Computed values

HSE06 gives W on Hf's site next to a vacancy of Hf in monoclinic HfO2 in P21/c (charge -1, spin 1/2, about C1 symmetry, nucleus: O with 3 Hf at 2.05 to 2.15 Å, 2.57 Å from the atom with the most spin) (remark: this charge is never the stable one) a net p spin on the atom (in its PAW sphere) of 0.056 electrons.